formula  functional  remark  result
glassy Si–B–Al–Na–O (21.5 at.% Si, 7.7 at.% B, 5.5 at.% Al, 1.8 at.% Na and 63.6 at.% O)  r²SCAN  a learned potential made the glass  low-frequency dielectric constant 4.31
glassy Hf–Ti–Zr–Al–O (20 at.% Hf, 6.8 at.% Ti, 3.7 at.% Zr, 3.4 at.% Al and 66.1 at.% O)  r²SCAN+rVV10  a learned potential made the glass  volumetric mass density 7.672 g/cc; Young's modulus E 147 GPa; average cation coordination 6.25; average bond distance 2.064 Å; formation energy -3.60 eV/atom
glassy SnInTeSe (atomic ratio Sn:In:Te:Se = 11:7:6:76)  r²SCAN with HSE06's shift  a learned potential made the glass; this method failed a lab check: Tauc gap, between like materials  theoretical Tauc gap 1.14 eV
glassy Sn–Mg–O (28.6 at.% Sn, 7.1 at.% Mg and 64.3 at.% O)  r²SCAN with HSE06's shift  a learned potential made the glass  index of refraction at 633 nm 2.001
glassy Si–Ca–Al–B–O (21.1 at.% Si, 6.3 at.% Ca, 5.2 at.% Al, 4.4 at.% B and 63 at.% O)  r²SCAN with HSE06's shift  a learned potential made the glass  theoretical Tauc gap 6.89 eV; index of refraction at 633 nm 1.551
glassy Al–Si–O–N (24 at.% Al, 18.1 at.% Si, 29.5 at.% O and 28.4 at.% N)  r²SCAN+rVV10  a learned potential made the glass  volumetric mass density 3.039 g/cc; Young's modulus E 191 GPa; average cation coordination 4.18; average bond distance 1.790 Å; formation energy -2.12 eV/atom
glassy Si–Ca–O–N (28.9 at.% Si, 15.6 at.% Ca, 19.4 at.% O and 36.1 at.% N)  r²SCAN+rVV10  a learned potential made the glass  volumetric mass density 2.933 g/cc; Young's modulus E 133 GPa; average cation coordination 4.68; average bond distance 2.048 Å; formation energy -1.91 eV/atom
amorphous Sn80Si10Zn10 oxide  r²SCAN with HSE06's shift  a learned potential made the glass  index of refraction at 633 nm 2.027
glassy Ta–Hf–Ti–O (19.8 at.% Ta, 5.1 at.% Hf, 5.1 at.% Ti and 70 at.% O)  r²SCAN+rVV10  a learned potential made the glass  volumetric mass density 7.350 g/cc; Young's modulus E 103 GPa; average cation coordination 5.81; average bond distance 1.986 Å; formation energy -3.16 eV/atom
amorphous As40Ga8Se52  r²SCAN  a learned potential made the glass  low-frequency dielectric constant 11.7
glassy Pb–Bi–Si–O (21.3 at.% Pb, 13.2 at.% Bi, 8.1 at.% Si and 57.4 at.% O)  r²SCAN with HSE06's shift  a learned potential made the glass  theoretical Tauc gap 3.07 eV; index of refraction at 633 nm 2.243
glassy Si–Al–Ti–B–O (21.2 at.% Si, 5.2 at.% Al, 5.2 at.% Ti, 3.1 at.% B and 65.3 at.% O)  r²SCAN  a learned potential made the glass  low-frequency dielectric constant 5.59